formula & symmetry & functional & result \\
\hline
rhombohedral PbCd3C4O12 & R32, rhombohedral & r²SCAN + SOC & spin-splitting energy ΔE (VB) 0.00 meV; magnitude of the conduction-band spin splitting 88 meV; conduction-band spin-splitting coefficient α 0.28 eV Å \\
FrHPO3F & P-1 & r2SCAN & average volume per atom 17.2 Å3/atom \\